DFT results

DFT (PBEsol) gives Rh5Fe3 (space group P4/mmm) a magnetization M of 0.85 μB per atom.
DFT-LDA predicts that SnAlV6 (space group Pm-3) has a magnetization M of 0.00 μB per atom.
DFT (PBEsol) gives Al2Pt4MnCr (space group P4/mmm) (on the lattice of CrMnRh4Al2) a magnetization M of 0.92 μB per atom.
AK13 predicts that AgFeS2 (space group I-4) has a magnetization M of 0.00 μB per atom.
HSE06 hybrid DFT gives NiCo5Ir (space group I4mm) a magnetization M of 1.61 μB per atom.
optPBE-vdW predicts that ZnRh2Np2 (space group P4/mbm) has a magnetization M of 1.44 μB per atom.
r2SCAN meta-GGA predicts that RhLa2CaO6 (space group R-3) has a magnetization M of 0.10 μB per atom.
DFT (PBEsol) gives CaFe2BiO6 (space group R3) (spins alternating (0001) planes) a magnetization M of 0.09 μB per atom.
HISS gives Co16NiFe (space group C2/m) a magnetization M of 1.90 μB per atom.
HISS gives GaNiMn (space group P6_3/mmc) a magnetization M of 1.44 μB per atom.
r2SCAN meta-GGA predicts that Pt3Fe5 (space group I-4m2) (at 3 GPa) has a magnetization M of 1.96 μB per atom.
DFT-LDA predicts that VInSbF6 (space group P3) (spins 120° spiral) (remark: doubtful: it relaxed to a cell whose proportions differ from the given one's by over 8%) has a magnetization M of 0.00 μB per atom.
SOGGA11 gives uranium digermanide (space group Cmmm) (+1.5% biaxial strain in the (100) plane) a magnetization M of 0.51 μB per atom. Measurements on unstrained UGe2 (orthorhombic, Cmmm) find a saturation moment per atom of 0.493 μB (ordered moment).
OFR2 predicts that CoIr3 (space group I4/mmm) (-1% uniaxial strain along [001]) has a magnetization M of 0.43 μB per atom.
LDA+SOC predicts that rutile vanadium(IV) oxide (+4.5% shear strain between [001] and [100]) has a magnetization M of 0.30 μB per atom.
HSE06 hybrid DFT gives Pu2O2S (space group P-3m1) a magnetization M of 2.00 μB per atom.
DFT-LDA predicts that TlFe7N2 (space group P4/mmm) has a magnetization M of 1.22 μB per atom.
DFT-LDA gives Pt3GdGe (space group P4mm) a magnetization M of 1.39 μB per atom.
optB88-vdW gives Cu3FeHf4 (space group P4/mmm) a magnetization M of 0.05 μB per atom.
DFT (PBEsol) predicts that SnV2BaO6 (space group P4/mmm) has a magnetization M of 0.07 μB per atom.
r²SCAN+rVV10 gives Ni4Pt4RuFe (space group P4mm) a magnetization M of 0.81 μB per atom.
r2SCAN meta-GGA gives CrSrO2 (space group P4/mmm) (+2% biaxial strain in the (100) plane, other dimensions held) a magnetization M of 0.00 μB per atom.
HSE06 hybrid DFT predicts that MnS2 (space group P63mc) (spins 90° spiral) has a magnetization M of 0.00 μB per atom.
r²SCAN+D3(BJ) gives C10H6Br2CuI4N2 (space group P-1) a magnetization M of 0.04 μB per atom.